DFT results

Q: What does DFT-r2SCAN give for Ta6RhAu in Pm-3?
A: The enthalpy of formation is -0.21 eV per atom.